Relaxed structures from a DFT study of a free-standing (111) film of 6 cation layers cut from polar orthorhombic (Pca21) HfO2; polar axis c, with 1 × (OH⁻ added on the positive face and H⁺ added on the negative face), doped with 1 Si for Hf per 45 Å² cell

They can include metastable forms, forms that only their symmetry keeps from distorting, and reference structures, such as a clean host or a free molecule. Many lattices were held, and may come from another functional. Learned potentials proposed many of the starting structures, and made any amorphous part.

A film (2 H, 23 Hf, 49 O and 1 Si atoms), relaxed in r2SCAN+rVV10:
75
Lattice="7.1084 0 0 3.5377 6.319 0 0 0 31.9" pbc="T T F"
H 5.649 5.292 7.016
O 5.648 4.545 7.625
O 0.735 0.337 8.091
O 8.675 5.665 8.105
O 3.631 2.535 8.277
Hf 3.587 4.854 8.758
Hf 5.221 1.273 9.024
Hf 1.824 1.716 9.032
O 6.858 2.568 9.028
Hf 7.138 4.615 9.135
O 3.336 0.307 9.652
O 9.05 3.716 9.804
O 5.021 4.642 10.115
O 6.321 0.005 10.267
O 4.615 2.034 10.937
O 1.578 1.405 11.034
O 7.209 4.608 11.315
Hf 3.458 0.453 11.789
Hf 5.33 3.681 11.903
Hf 8.778 3.347 11.962
Hf 7.132 0.219 12.083
O 3.335 4.453 12.221
O 6.921 2.282 12.578
O 5.45 5.727 12.775
O 5.13 0.183 12.89
O 2.833 1.987 13.134
O 8.139 4.035 13.901
O 5.131 3.393 13.988
O 7.208 0.291 14.306
Hf 6.991 2.447 14.706
Hf 8.885 5.683 14.822
Hf 5.206 5.328 14.914
Hf 3.56 2.233 15.017
O 3.357 0.131 15.061
O 3.342 4.279 15.527
O 5.425 1.412 15.694
O 1.568 2.17 15.82
O 6.388 3.992 16.07
O 4.588 6.031 16.845
O 8.675 5.414 16.918
O 3.633 2.277 17.243
Hf 3.413 4.451 17.646
Hf 5.203 1.006 17.85
Hf 1.771 1.372 17.771
Hf 7.112 4.227 17.932
O 6.892 2.122 17.996
O 6.864 6.259 18.456
O 8.956 3.422 18.617
O 5.115 4.14 18.704
O 9.965 6.008 19.016
O 4.567 1.661 19.791
O 1.618 1.146 19.903
O 7.183 4.27 20.177
Hf 3.398 0.076 20.566
Hf 5.294 3.361 20.633
Hf 8.719 3.018 20.854
O 3.298 4.091 20.913
Hf 3.529 6.252 20.902
O 6.822 1.955 21.36
O 5.322 5.428 21.481
O 8.659 6.009 21.648
O 2.912 1.555 22.102
O 5.093 3.178 22.658
O 8.104 3.619 22.79
O 7.156 0.114 23.25
Hf 6.697 2.22 23.521
Hf 8.781 5.401 23.586
Si 3.263 1.197 23.662
Hf 4.912 4.719 23.846
O 6.632 5.897 23.856
O 4.865 1.132 24.094
O 2.185 1.928 24.645
O 3.059 4.36 24.602
H 2.451 2.891 24.798
O 6.158 3.541 24.884

A film (2 H, 23 Hf, 49 O and 1 Si atoms), relaxed in r2SCAN+rVV10:
75
Lattice="7.1084 0 0 3.5377 6.319 0 0 0 31.9" pbc="T T F"
H 5.666 5.303 6.998
O 5.665 4.556 7.607
O 0.753 0.348 8.073
O 8.69 5.678 8.089
O 3.645 2.545 8.26
Hf 3.601 4.868 8.742
Hf 5.234 1.286 9.008
Hf 1.838 1.728 9.016
O 6.873 2.578 9.011
Hf 7.152 4.626 9.117
O 3.35 0.318 9.637
O 9.064 3.728 9.788
O 5.037 4.651 10.097
O 6.338 0.016 10.25
O 4.631 2.045 10.922
O 1.592 1.418 11.02
O 7.223 4.619 11.299
Hf 3.472 0.464 11.774
Hf 8.791 3.359 11.947
Hf 5.343 3.694 11.887
Hf 7.145 0.232 12.07
O 3.349 4.465 12.205
O 6.934 2.294 12.564
O 5.462 5.74 12.76
O 5.143 0.194 12.877
O 2.849 2 13.118
O 8.151 4.048 13.886
O 5.145 3.407 13.973
O 7.22 0.304 14.293
Hf 7.002 2.461 14.692
Hf 8.897 5.695 14.811
Hf 5.219 5.34 14.9
O 3.368 0.145 15.049
Hf 3.574 2.247 15.001
O 3.356 4.292 15.515
O 5.437 1.425 15.679
O 1.581 2.183 15.801
O 6.399 4.005 16.059
O 4.601 6.042 16.832
O 8.687 5.426 16.907
O 3.645 2.291 17.231
Hf 3.429 4.461 17.638
Hf 1.782 1.386 17.749
Hf 5.215 1.019 17.835
Hf 7.116 4.24 17.926
O 6.905 2.135 17.975
O 6.879 6.278 18.443
O 8.966 3.439 18.612
O 5.125 4.154 18.704
O 9.975 6.017 19.003
O 4.604 1.674 19.784
O 1.617 1.157 19.866
O 7.182 4.281 20.173
Hf 3.387 0.102 20.546
Hf 5.309 3.367 20.653
Hf 8.734 3.031 20.834
O 3.315 4.106 20.917
Hf 3.528 6.269 20.883
O 6.899 1.947 21.423
O 5.315 5.457 21.473
O 8.653 6.066 21.626
O 2.904 1.597 22.051
O 5.184 3.186 22.666
O 8.108 3.716 22.756
O 7.097 0.054 23.312
Hf 8.718 5.511 23.55
Hf 6.901 2.24 23.602
Si 3.121 1.239 23.652
Hf 4.956 4.699 23.822
O 6.6 5.903 23.765
O 4.737 1.194 24.118
O 1.88 1.879 24.458
O 3.01 4.324 24.643
H 2.642 3.418 24.821
O 6.2 3.57 24.902

A film (2 H, 23 Hf, 49 O and 1 Si atoms), relaxed in r2SCAN+rVV10:
75
Lattice="7.1084 0 0 3.5377 6.319 0 0 0 32.8" pbc="T T F"
H 5.661 5.306 6.985
O 5.662 4.556 7.589
O 0.749 0.348 8.055
O 8.686 5.678 8.07
O 3.641 2.545 8.24
Hf 3.598 4.867 8.724
Hf 5.23 1.285 8.991
Hf 1.835 1.727 8.999
O 6.869 2.578 8.995
Hf 7.149 4.626 9.1
O 3.347 0.318 9.62
O 9.061 3.728 9.772
O 5.032 4.651 10.08
O 6.334 0.017 10.234
O 4.626 2.045 10.905
O 1.588 1.418 11.004
O 7.218 4.618 11.282
Hf 3.468 0.464 11.758
Hf 8.785 3.358 11.932
Hf 5.338 3.693 11.871
Hf 7.14 0.231 12.054
O 3.344 4.464 12.189
O 6.929 2.293 12.55
O 5.457 5.739 12.744
O 5.138 0.192 12.861
O 2.843 1.999 13.104
O 8.144 4.047 13.874
O 5.14 3.405 13.959
O 7.216 0.303 14.279
Hf 6.997 2.46 14.681
Hf 8.892 5.693 14.797
Hf 5.214 5.338 14.886
O 3.363 0.143 15.033
Hf 3.567 2.245 14.988
O 3.352 4.291 15.498
O 5.431 1.423 15.667
O 1.576 2.183 15.792
O 6.385 4.001 16.053
O 4.601 6.039 16.821
O 8.676 5.418 16.889
O 3.639 2.291 17.219
Hf 3.427 4.459 17.621
Hf 1.778 1.384 17.742
Hf 5.206 1.016 17.821
Hf 7.105 4.24 17.922
O 6.9 2.133 17.968
O 6.878 6.279 18.436
O 8.966 3.44 18.609
O 5.113 4.158 18.711
O 9.958 6.008 18.973
O 4.6 1.678 19.777
O 1.618 1.158 19.865
O 7.176 4.278 20.161
Hf 3.401 0.104 20.55
Hf 5.312 3.363 20.667
Hf 8.74 3.043 20.816
Hf 3.521 6.27 20.848
O 3.327 4.103 20.94
O 6.887 1.967 21.368
O 5.319 5.454 21.485
O 8.649 6.034 21.592
O 2.919 1.57 22.077
O 5.239 3.207 22.707
O 8.11 3.688 22.74
O 7.102 0.103 23.087
Hf 6.95 2.172 23.506
Hf 8.76 5.47 23.561
Si 3.11 1.21 23.692
Hf 4.846 4.822 23.695
O 6.609 5.859 23.878
O 4.749 1.169 24.118
O 1.743 1.723 24.402
O 3.087 4.514 24.576
O 6.166 3.503 24.969
H 6.563 3.722 25.815

A film (2 H, 23 Hf, 49 O and 1 Si atoms), relaxed in r2SCAN+rVV10:
75
Lattice="7.1084 0 0 3.5377 6.319 0 0 0 32.7" pbc="T T F"
H 5.684 5.383 7.02
O 5.689 4.629 7.621
O 0.786 0.42 8.076
O 8.713 5.752 8.103
O 3.666 2.622 8.269
Hf 3.626 4.946 8.755
Hf 5.259 1.366 9.021
Hf 1.862 1.805 9.021
O 6.901 2.652 9.008
Hf 7.175 4.699 9.128
O 3.372 0.391 9.645
O 9.086 3.805 9.803
O 5.058 4.728 10.116
O 6.374 0.091 10.253
O 4.662 2.126 10.922
O 1.611 1.5 11.027
O 7.237 4.68 11.315
Hf 3.49 0.53 11.771
Hf 5.353 3.776 11.914
Hf 8.806 3.427 11.952
Hf 7.17 0.303 12.079
O 3.364 4.536 12.227
O 6.947 2.353 12.592
O 5.476 5.836 12.77
O 5.167 0.269 12.852
O 2.924 2.084 13.097
O 8.18 4.079 13.904
O 5.221 3.551 14.026
O 7.226 0.344 14.329
Hf 6.981 2.524 14.714
Hf 8.912 5.738 14.775
O 3.403 0.175 15.032
Hf 3.549 2.289 14.99
Hf 5.245 5.415 14.989
O 3.402 4.264 15.553
O 5.382 1.584 15.672
O 1.569 2.136 15.721
O 6.537 4.104 16.286
O 8.934 5.632 16.763
O 4.598 6.047 16.874
O 3.477 2.241 17.353
Hf 3.309 4.469 17.641
Hf 1.557 1.477 17.691
Hf 5.092 0.974 17.792
O 6.734 2.223 18
Si 6.826 4.077 17.966
O 8.568 3.615 18.291
O 7.019 5.822 18.406
O 5.182 4.064 18.631
O 9.972 6.04 18.958
O 1.636 1.067 19.753
O 4.531 1.502 19.767
O 7.09 4.087 20.24
Hf 6.914 6.235 20.464
Hf 5.263 3.185 20.612
O 3.272 3.96 20.634
Hf 8.665 2.905 20.821
Hf 3.484 6.133 20.819
O 6.833 1.776 21.38
O 5.287 5.296 21.465
O 8.625 5.884 21.589
O 2.807 1.528 21.93
O 5.067 3.007 22.694
O 8.087 3.514 22.735
O 3.551 6.164 23.084
Hf 8.766 5.3 23.53
Hf 6.896 1.932 23.573
Hf 5.043 4.812 23.566
Hf 3.307 1.814 23.81
O 6.76 5.856 23.863
O 5.176 0.962 24.322
O 3.196 3.954 24.282
O 1.473 1.589 24.581
O 6.136 3.469 24.91
H 6.629 3.762 25.68

A film (2 H, 23 Hf, 49 O and 1 Si atoms), relaxed in r2SCAN+rVV10:
75
Lattice="7.1084 0 0 3.5377 6.319 0 0 0 32.8" pbc="T T F"
H 5.883 5.315 6.976
O 6.146 4.53 7.465
O 0.826 0.215 8.268
O 8.652 5.838 8.301
O 3.509 2.612 8.51
Hf 3.365 4.963 9.038
O 6.796 2.544 9.138
Hf 5.09 1.386 9.222
Hf 1.703 1.735 9.202
Hf 7.029 4.662 9.225
O 3.261 0.342 9.868
O 8.87 3.793 9.978
O 5.036 4.574 10.123
O 6.285 0.064 10.467
O 1.479 1.498 11.207
O 4.636 2.028 11.177
O 7.084 4.663 11.614
Hf 3.311 0.507 11.976
Hf 5.22 3.764 12.032
Hf 8.689 3.426 12.151
O 3.281 4.487 12.198
Hf 6.934 0.277 12.361
O 6.973 2.308 12.925
O 5.253 5.89 12.973
O 4.955 0.233 13.172
O 2.806 2.093 13.252
O 5.127 3.506 14.078
O 8.281 4.235 14.237
O 10.324 6.162 14.527
Si 8.601 5.805 14.867
Hf 6.973 2.621 14.956
O 3.427 0.054 15.141
Hf 3.575 2.215 15.11
Hf 5.054 5.364 15.092
O 5.419 1.461 15.741
O 1.562 1.947 15.815
O 3.591 4.058 15.847
O 6.353 4.056 16.223
O 8.744 5.426 16.716
O 4.58 5.991 17.036
O 3.6 2.146 17.396
Hf 5.219 0.934 17.837
Hf 3.427 4.378 17.788
Hf 1.77 1.322 17.87
O 6.893 2.086 18.012
Hf 7.092 4.204 18.064
O 6.931 6.197 18.556
O 8.925 3.39 18.691
O 5.131 4.081 18.852
O 9.863 5.946 19.085
O 1.584 1.047 19.95
O 4.624 1.617 19.883
O 7.171 4.22 20.292
Hf 3.44 0.077 20.661
Hf 5.318 3.27 20.793
Hf 8.727 2.968 20.928
Hf 3.527 6.192 20.943
O 3.326 4.064 20.98
O 6.884 1.881 21.512
O 5.375 5.369 21.629
O 8.668 6.027 21.752
O 2.872 1.618 22.057
O 8.108 3.632 22.84
O 5.12 3.076 22.875
O 3.614 6.261 23.202
Hf 6.958 2.03 23.708
Hf 5.104 4.908 23.706
Hf 8.828 5.385 23.67
Hf 3.39 1.907 23.954
O 6.818 5.966 24.009
O 3.252 4.051 24.427
O 5.25 1.044 24.481
O 1.546 1.704 24.704
O 6.21 3.57 25.055
H 6.704 3.861 25.824

A film (2 H, 23 Hf, 49 O and 1 Si atoms), relaxed in r2SCAN+rVV10:
75
Lattice="7.1084 0 0 3.5377 6.319 0 0 0 32.7" pbc="T T F"
H 5.658 5.302 6.979
O 5.662 4.548 7.579
O 0.761 0.34 8.035
O 8.685 5.675 8.062
O 3.64 2.542 8.231
Hf 3.601 4.865 8.713
Hf 5.23 1.286 8.978
Hf 1.833 1.725 8.983
O 6.874 2.571 8.968
Hf 7.147 4.619 9.089
O 3.346 0.312 9.607
O 9.058 3.728 9.76
O 5.033 4.646 10.074
O 6.348 0.01 10.21
O 4.642 2.042 10.886
O 1.584 1.423 10.988
O 7.208 4.6 11.278
Hf 3.465 0.454 11.734
Hf 8.78 3.351 11.915
Hf 5.329 3.695 11.875
Hf 7.135 0.22 12.035
O 3.343 4.454 12.178
O 6.922 2.27 12.552
O 5.445 5.763 12.73
O 5.137 0.173 12.82
O 2.898 2.006 13.06
O 8.165 3.996 13.87
O 5.198 3.477 13.986
O 7.193 0.269 14.291
Hf 6.981 2.418 14.67
Hf 8.868 5.672 14.765
Hf 5.202 5.347 14.924
O 3.358 0.109 15.018
Hf 3.518 2.248 14.954
O 3.345 4.238 15.503
O 5.336 1.506 15.609
O 1.569 2.039 15.719
O 6.561 3.995 16.164
O 8.86 5.574 16.778
O 4.603 5.931 16.842
O 3.51 2.337 17.316
Hf 3.278 4.476 17.625
Hf 1.721 1.303 17.707
Hf 5.032 0.945 17.79
O 6.801 1.99 17.793
Si 6.819 3.659 17.751
O 8.448 3.59 18.281
O 6.82 6.291 18.439
O 5.37 3.964 18.533
O 9.959 6.032 18.935
O 1.539 1.24 19.804
O 4.698 1.594 19.813
O 7.1 4.315 20.372
Hf 3.351 0.116 20.497
O 3.297 4.05 20.497
Hf 5.29 3.35 20.637
Hf 6.998 -0.001 20.811
Hf 8.647 3.085 20.839
O 6.842 1.954 21.439
O 5.207 5.471 21.452
O 8.635 6.018 21.62
O 2.84 1.702 21.923
O 5.072 3.192 22.716
O 8.155 3.65 22.791
O 7.106 0.017 23.112
Hf 6.903 2.103 23.611
Hf 5.033 4.996 23.58
Hf 8.768 5.468 23.564
Hf 3.306 1.996 23.82
O 6.762 6.027 23.83
O 3.214 4.125 24.328
O 5.163 1.145 24.351
O 1.484 1.722 24.607
O 6.157 3.659 24.926
H 6.616 3.934 25.721

A film (2 H, 23 Hf, 49 O and 1 Si atoms), relaxed in r2SCAN+rVV10:
75
Lattice="7.1084 0 0 3.5377 6.319 0 0 0 32.1" pbc="T T F"
H 1.677 0.643 7.013
O 5.928 0.118 7.101
O 5.246 5.101 7.062
O 1.347 1.506 7.33
O 3.671 2.805 7.994
Hf 3.469 5.092 8.048
O 8.694 4.003 8.253
Si 2.113 2.434 8.393
Hf 6.644 4.716 8.401
Hf 5.224 1.377 8.462
O 3.595 0.243 8.992
O 6.408 2.856 8.993
O 6.35 0.048 9.594
O 4.929 4.992 9.61
O 1.901 1.941 9.966
O 4.582 1.983 10.514
O 7.282 4.607 10.694
Hf 3.456 0.422 11.088
Hf 5.401 3.648 11.141
Hf 7.068 0.073 11.447
Hf 8.716 3.344 11.465
O 3.316 4.345 11.524
O 7.008 2.128 11.912
O 5.41 5.724 12.107
O 5.109 0.04 12.24
O 2.71 1.878 12.519
O 5.146 3.305 13.254
O 8.067 3.949 13.347
O 7.165 0.17 13.679
Hf 6.948 2.322 14.062
Hf 5.188 5.217 14.239
Hf 8.855 5.6 14.215
Hf 3.516 2.135 14.347
O 3.324 0.032 14.436
O 3.324 4.166 14.862
O 5.382 1.314 15.037
O 1.531 2.063 15.172
O 6.308 3.869 15.441
O 4.557 5.911 16.198
O 8.642 5.292 16.275
O 3.603 2.175 16.59
Hf 3.396 4.332 17.001
Hf 1.741 1.257 17.107
Hf 5.17 0.899 17.199
O 6.861 2.011 17.339
Hf 7.06 4.118 17.3
O 6.848 6.166 17.814
O 8.924 3.305 17.979
O 5.074 4.037 18.107
O 9.899 5.885 18.358
O 4.575 1.568 19.14
O 1.548 0.991 19.218
O 7.133 4.173 19.53
Hf 3.382 0.017 19.925
Hf 5.284 3.232 20.056
Hf 8.694 2.915 20.175
Hf 3.506 6.142 20.22
O 3.294 4.012 20.273
O 6.84 1.836 20.767
O 5.348 5.308 20.901
O 8.628 5.984 21.003
O 2.831 1.562 21.318
O 5.083 3.024 22.138
O 8.059 3.587 22.095
O 3.581 6.212 22.467
Hf 8.788 5.335 22.922
Hf 6.92 1.982 22.967
Hf 5.064 4.851 22.98
Hf 3.352 1.855 23.214
O 6.778 5.915 23.275
O 5.212 0.993 23.738
O 3.212 4 23.688
O 1.508 1.659 23.963
O 6.169 3.516 24.322
H 6.67 3.808 25.087

A film (2 H, 23 Hf, 49 O and 1 Si atoms), relaxed in r2SCAN+rVV10:
75
Lattice="7.1084 0 0 3.5377 6.319 0 0 0 32.7" pbc="T T F"
H 5.79 5.173 6.993
O 5.618 4.81 7.869
O 8.922 5.098 7.908
O 0.879 0.937 8.102
O 4.208 2.091 8.38
Hf 3.624 5.524 8.691
Hf 2.322 1.752 9.139
Hf 7.386 4.658 9.148
Si 5.22 1.829 9.618
O 3.406 0.153 9.781
O 6.304 3.009 9.769
O 9.072 3.592 9.903
O 6.054 0.447 10.039
O 4.505 5.1 10.413
O 1.588 1.341 11.031
O 4.285 2.163 10.984
O 7.228 4.652 11.375
Hf 3.388 0.383 11.885
Hf 5.322 3.768 11.854
Hf 7.114 0.143 11.998
Hf 8.719 3.268 12.001
O 3.182 4.474 12.395
O 6.865 2.239 12.508
O 5.122 0.23 12.848
O 5.412 5.666 12.81
O 2.706 1.932 13.197
O 5.092 3.338 13.916
O 8.016 4.019 13.913
O 7.203 0.27 14.235
Hf 6.945 2.389 14.661
Hf 8.883 5.635 14.767
Hf 5.176 5.268 14.913
O 3.333 0.078 15.031
Hf 3.532 2.19 15.012
O 3.313 4.237 15.497
O 5.402 1.346 15.661
O 1.522 2.137 15.804
O 6.286 3.916 16.073
O 4.534 5.986 16.824
O 8.629 5.341 16.866
O 3.603 2.235 17.216
Hf 3.375 4.395 17.631
Hf 1.728 1.328 17.734
Hf 5.168 0.942 17.803
Hf 7.056 4.178 17.922
O 6.849 2.072 17.978
O 6.84 6.226 18.427
O 8.917 3.363 18.604
O 5.062 4.11 18.729
O 9.878 5.939 18.98
O 1.539 1.048 19.841
O 4.564 1.627 19.756
O 7.125 4.234 20.149
Hf 3.375 0.078 20.542
Hf 5.273 3.289 20.67
Hf 8.684 2.973 20.8
Hf 3.497 6.2 20.843
O 3.284 4.072 20.894
O 6.831 1.895 21.387
O 5.339 5.367 21.52
O 8.619 6.044 21.625
O 2.823 1.62 21.938
O 8.05 3.647 22.715
O 5.074 3.082 22.755
O 3.572 6.271 23.086
Hf 8.778 5.394 23.543
Hf 6.91 2.04 23.586
Hf 5.056 4.909 23.598
Hf 3.343 1.914 23.834
O 6.769 5.974 23.897
O 3.203 4.059 24.307
O 5.203 1.052 24.358
O 1.498 1.72 24.582
O 6.159 3.575 24.941
H 6.657 3.864 25.707

A film (2 H, 23 Hf, 49 O and 1 Si atoms), relaxed in r2SCAN+rVV10:
75
Lattice="7.1084 0 0 3.5377 6.319 0 0 0 32" pbc="T T F"
H 1.494 0.483 7.041
O 5.102 5.061 7.019
O 8.687 5.64 7.388
O 1.217 1.327 7.465
O 3.609 2.57 7.714
Hf 3.379 4.731 8.094
Hf 6.662 4.736 8.208
Hf 5.203 1.272 8.333
O 6.406 2.813 8.261
Si 2.27 1.874 8.59
O 3.289 0.438 8.886
O 1.964 3.483 9.106
O 6.35 0.016 9.472
O 4.886 4.798 9.489
O 1.636 1.42 10.211
O 4.585 2.028 10.251
O 7.193 4.628 10.48
Hf 3.467 0.422 11.072
Hf 5.349 3.677 11.149
Hf 8.736 3.335 11.217
Hf 7.186 0.179 11.296
O 3.304 4.441 11.507
O 6.938 2.246 11.798
O 5.466 5.702 12.046
O 5.158 0.159 12.121
O 2.778 1.954 12.403
O 5.133 3.357 13.217
O 8.076 4.037 13.15
O 7.225 0.274 13.54
Hf 6.99 2.414 13.947
Hf 8.901 5.658 14.057
Hf 5.213 5.296 14.167
O 3.361 0.107 14.312
Hf 3.557 2.208 14.258
O 3.343 4.256 14.762
O 5.429 1.376 14.929
O 1.564 2.157 15.064
O 6.354 3.952 15.335
O 4.584 6.002 16.095
O 8.669 5.371 16.151
O 3.638 2.259 16.483
Hf 3.417 4.419 16.897
Hf 1.771 1.348 17.005
Hf 5.205 0.973 17.077
O 6.892 2.096 17.236
Hf 7.096 4.204 17.196
O 6.879 6.252 17.703
O 8.956 3.389 17.874
O 5.103 4.127 17.997
O 9.924 5.968 18.25
O 4.606 1.653 19.029
O 1.579 1.076 19.111
O 7.164 4.259 19.422
Hf 3.415 0.104 19.816
Hf 5.312 3.316 19.943
Hf 8.724 3 20.071
Hf 3.536 6.227 20.113
O 3.324 4.097 20.165
O 6.871 1.921 20.659
O 5.378 5.394 20.792
O 8.658 6.07 20.897
O 2.862 1.647 21.21
O 5.113 3.108 22.028
O 8.089 3.673 21.988
O 3.611 6.297 22.359
Hf 8.818 5.42 22.815
Hf 6.95 2.067 22.859
Hf 5.095 4.936 22.87
Hf 3.383 1.94 23.106
O 6.808 6 23.168
O 5.242 1.078 23.632
O 3.242 4.085 23.579
O 1.538 1.746 23.855
O 6.198 3.602 24.212
H 6.695 3.89 24.981

A film (2 H, 23 Hf, 49 O and 1 Si atoms), relaxed in r2SCAN+rVV10:
75
Lattice="7.1084 0 0 3.5377 6.319 0 0 0 32" pbc="T T F"
O 4.995 4.933 6.978
O 8.624 5.617 7.407
O 1.249 1.323 7.52
H 7.591 1.948 7.497
O 3.6 2.534 7.763
O 6.39 2.741 8.038
Hf 3.333 4.706 8.092
Hf 6.519 4.723 8.138
Hf 5.147 1.21 8.337
Si 2.282 1.849 8.65
O 3.25 0.387 8.92
O 1.979 3.458 9.175
O 6.378 0.01 9.467
O 4.877 4.698 9.466
O 1.629 1.391 10.267
O 4.607 1.977 10.267
O 7.157 4.572 10.529
Hf 3.448 0.376 11.102
Hf 5.325 3.645 11.188
Hf 7.154 0.162 11.327
Hf 8.718 3.311 11.257
O 3.294 4.42 11.527
O 6.919 2.216 11.848
O 5.142 0.115 12.148
O 5.435 5.68 12.069
O 2.789 1.93 12.433
O 8.07 4.004 13.199
O 5.119 3.337 13.259
O 7.205 0.246 13.58
Hf 6.973 2.389 13.991
Hf 8.885 5.631 14.098
Hf 5.194 5.272 14.203
O 3.344 0.079 14.341
Hf 3.54 2.183 14.293
O 3.326 4.229 14.802
O 5.408 1.351 14.966
O 1.55 2.124 15.101
O 6.336 3.928 15.375
O 4.568 5.974 16.134
O 8.651 5.345 16.19
O 3.621 2.232 16.523
Hf 3.401 4.391 16.936
Hf 1.755 1.32 17.044
Hf 5.187 0.947 17.116
Hf 7.079 4.178 17.235
O 6.875 2.068 17.271
O 6.862 6.225 17.743
O 8.939 3.362 17.913
O 5.086 4.1 18.037
O 9.907 5.941 18.289
O 4.589 1.625 19.068
O 1.561 1.05 19.15
O 7.147 4.232 19.462
Hf 3.397 0.077 19.856
Hf 5.295 3.289 19.983
Hf 8.707 2.973 20.111
O 3.306 4.071 20.204
Hf 3.519 6.2 20.152
O 6.854 1.894 20.699
O 5.36 5.367 20.831
O 8.641 6.042 20.936
O 2.845 1.62 21.25
O 8.073 3.645 22.028
O 5.096 3.081 22.067
O 3.594 6.27 22.398
Hf 6.932 2.04 22.899
Hf 5.077 4.909 22.909
Hf 8.8 5.393 22.854
Hf 3.365 1.913 23.146
O 6.791 5.973 23.206
O 3.225 4.058 23.618
O 5.224 1.051 23.671
O 1.52 1.718 23.895
O 6.18 3.574 24.253
H 6.675 3.862 25.022

A film (2 H, 23 Hf, 49 O and 1 Si atoms), relaxed in r2SCAN+rVV10:
75
Lattice="7.1084 0 0 3.5377 6.319 0 0 0 33.1" pbc="T T F"
H 6.342 4.585 7.006
O 6.243 4.038 7.791
O 8.336 5.799 8.114
O 3.987 5.235 8.283
O 4.062 2.498 8.379
O 7.86 1.804 8.517
Si 4.777 3.902 8.628
Hf 6.399 0.416 8.768
Hf 2.431 1.954 9.529
Hf 7.442 4.754 9.55
O 3.176 0.192 10.11
O 5.504 3.963 10.083
O 9.068 3.777 10.199
O 6.087 0.301 10.644
O 1.448 1.462 11.38
O 3.923 2.354 11.448
O 7.24 4.682 11.724
Hf 3.366 0.504 12.196
Hf 5.221 3.726 12.228
Hf 8.784 3.374 12.339
Hf 7.042 0.368 12.439
O 3.26 4.631 12.514
O 6.772 2.404 12.898
O 5.352 5.737 13.057
O 5.043 0.361 13.287
O 2.556 1.998 13.641
O 5.006 3.442 14.315
O 8.058 4.125 14.27
O 7.155 0.387 14.638
Hf 6.914 2.538 15.053
Hf 8.808 5.767 15.18
Hf 5.115 5.382 15.259
O 3.266 0.181 15.432
Hf 3.462 2.297 15.404
O 3.261 4.358 15.879
O 5.353 1.476 16.057
O 1.456 2.27 16.22
O 6.262 4.046 16.431
O 4.499 6.093 17.196
O 8.577 5.465 17.267
O 3.543 2.349 17.605
Hf 3.327 4.515 18.011
Hf 1.671 1.436 18.126
Hf 5.115 1.069 18.195
Hf 7.006 4.297 18.306
O 6.795 2.196 18.37
O 3.252 0.025 18.82
O 8.866 3.487 18.993
O 5.014 4.222 19.106
O 9.844 6.065 19.361
O 4.513 1.749 20.145
O 1.489 1.172 20.231
O 7.073 4.356 20.534
Hf 3.325 0.2 20.931
Hf 5.224 3.412 21.056
Hf 7.019 0.005 21.229
Hf 8.635 3.098 21.185
O 3.235 4.195 21.279
O 6.781 2.018 21.774
O 5.289 5.489 21.906
O 8.57 6.165 22.01
O 2.771 1.744 22.326
O 5.024 3.205 23.141
O 7.998 3.771 23.102
O 7.093 0.075 23.472
Hf 8.728 5.518 23.929
Hf 6.86 2.164 23.973
Hf 5.005 5.031 23.983
Hf 3.292 2.037 24.221
O 6.718 6.096 24.285
O 5.152 1.175 24.743
O 3.152 4.182 24.691
O 1.447 1.844 24.971
O 6.106 3.697 25.327
H 6.604 3.987 26.094
